r2SCAN+rVV10 gives the band of the bend of OH bonded to Si (mixed with the Si-O stretch of OH bonded to Si; motion of the slab's own bonds; the lower in wavenumber of 2 such; one mode per cell) at the reacting site before the step O-SiMe3* + ZrCl4 → O-ZrCl3* + SiMe3Cl (earlier: SiMe3(NMe2) binds at O-H and loses NMe2 as HNMe2) on (101) surface of α-cristobalite SiO2 with 4.9 Q³ silanols/nm² (in-plane cell area of 1.6 nm²) (remark: such values missed their lab check in r2SCAN+rVV10) a harmonic wavenumber of 885 cm-1.